## SrEuGe4 [I-4m2]
r²SCAN results
density of states N(E) averaged over approximately E<sub>F</sub> ± 0.4 eV: 1.044 states/eV per atom
degree of spin polarisation around E<sub>F</sub>: 72.61 %
maximum atom-resolved spin moment: 6.478 Bohr magnetons

## ordered ZnGe<sub>0.5</sub>Si<sub>0.5</sub>N<sub>2</sub> [Pc, no. 7], neutral V<sub>Si</sub> center, 32-atom cell
PBEsol results
calculated width of the largest electronic gap close to E<sub>F</sub>: 1.874 eV
calculated occupied-unoccupied gap: 0.000 eV

## rock-salt BiY (110), 6.6 Å film
vdW-DF-cx results
density of states N(E) averaged over approximately E<sub>F</sub> ± 0.2 eV: 0.485 states/eV per atom

## ordered Sc<sub>0.8</sub>Al<sub>0.2</sub>N (010) [Immm, no. 71], 4.4 Å film
RPBE results
CBM depth below vacuum: 2.3 eV

## AlO<sub>3</sub>Y (11-20) [R-3c, no. 167], 10.6 Å film
HSE06@PBE results
CBM depth below vacuum: 2.1 eV

## ordered Zr<sub>0.5</sub>Hf<sub>0.5</sub>SSe [P-3m1, no. 164], As<sub>S</sub> center, 1 in 8
HSEsol results
remark: doubtful
net magnetic moment of the simulation cell (spin only): 0.500 Bohr magnetons
maximum atom-resolved spin moment: 0.131 Bohr magnetons

## Si3CGe2 [Imm2], Ga substituting for Si (next to 2 C), under +1.6% of biaxial strain in the (001) plane (on the ordered crystal's own axes), 16.7% Ga
GFN1-xTB (tight binding) results
density of states N(E) averaged over approximately E<sub>F</sub> ± 0.4 eV: 0.245 states/eV per atom

## ordered InSe<sub>0.75</sub>S<sub>0.25</sub> [P3m1, no. 156]
PBE+D3 results
calculated width of the largest electronic gap close to E<sub>F</sub>: 0.418 eV
calculated occupied-unoccupied gap: 0.418 eV